Simulation summary

formula, space group, system, method, remark, result
beta-BH4Na, "P42/nmc, no. 137", "interstitial copper, optimal growth conditions for forming the defect", r2SCAN with HSE06 band edges, further charges may be stable, ΔEf(q = +3) with the Fermi energy at the VBM -3.77 eV; ΔEf(q = +2) with the Fermi energy at the VBM -3.04 eV; ΔEf(q = +1) with the Fermi energy at the VBM -2.11 eV; ΔEf(q = 0) with the Fermi energy at the VBM 4.08 eV; ΔEf(q = -1) with the Fermi energy at the VBM 10.00 eV
monoclinic Cl8Pu2V, "C2/m, no. 12", -, r2SCAN+U+rVV10, -, M_tot (monolayer) 13 μB per formula unit; monolayer thickness excluding van der Waals radii 4.19 angstrom; interlayer spacing in the crystal 6.09 angstrom; shortest interlayer contact 3.53 angstrom
(102)-oriented tetragonal Al4CN2O surface, "I-42m, no. 121", "terminated by Al4CN2O over Al4CN2O, from the bulk band edges", hybrid DFT (HSE06), -, E_vac − E_CBM 3.04 eV
(101)-oriented tetragonal CuFeSb surface, "P4/nmm, no. 129", terminated by Cu over Fe, DFT (r2SCAN), -, electron work function 4.09 eV
AgGaTeSe, Cc, Ga vacancy, hybrid DFT (HSE06), -, transition level ε(2−/3−) measured from the VBM 1.03 eV; transition level ε(2−/3−) measured down from the CBM 0.26 eV
monoclinic ordered Hf0.5Zr0.5O2, "Pc, no. 7", "substitutional magnesium on the hafnium site complexed with substitutional magnesium on the hafnium site, alloy with ordered site occupancy", hybrid DFT (HSE06), Mg_Hf–Mg_Hf(-4) can rearrange into a lower defect; Mg_Hf–Mg_Hf(-4) may not be converged, pair binding energy (> 0 is attractive) for Mg_Hf^{2-} + Mg_Hf^{2-} → (Mg_Hf-Mg_Hf)^{4-} -0.56 eV
(101)-oriented monoclinic Te3Zr surface, "P21/m, no. 11", terminated by Te over Te and Te, r2SCAN+rVV10, -, surface energy 0.33 J m⁻²
(110)-oriented tetragonal AlNi4Zr5 surface, "P4/m, no. 83", terminated by a half layer of ZrAl over Zr, DFT (r2SCAN), -, electron work function 3.76 eV